Calculations on the reaction Ta(N(CH3)2)3(NH)* → Ta(N(CH3)2)2(NH)* + N(CH3)2* on N-terminated ε-TaN(10-11) with r²SCAN+rVV10//rev-vdW-DF2 (remark: the same calculation in rev-vdW-DF2 missed its lab check; no saddle was found on the path) yield a barrier along the proposed path, relative to the adsorbed reactant of 0.45 eV. With rev-vdW-DF2, we obtain for BHOC(CH3)(CHC(CH3)(O))* → BOC(CH3)(CHC(CH3)(O))* + H* on Ir(111) (remark: this method missed its lab check; no saddle, as the path falls straight to the products) a barrier along the proposed path, relative to the adsorbed reactant of 0.14 eV. Calculations on the reaction SiOH* → OH* + Si* on Si-terminated tetragonal WSi2(112) with RPBE//rev-vdW-DF2 (remark: no saddle, as the path falls straight to the products) yield a barrier along the proposed path, relative to the adsorbed reactant of 0.33 eV. Calculations on BI3(a) → BI2(a) + I(a) on the Mo(111) facet with optB88-vdW//rev-vdW-DF2 (remark: the same calculation in rev-vdW-DF2 missed its lab check; no saddle was found on the path; a reactant or product has no intact minimum; further bonds break past the saddle) yield a barrier along the proposed path, relative to the adsorbed reactant of 0.02 eV and an apparent barrier along the proposed path, referenced to the gas-phase reactant of -2.44 eV.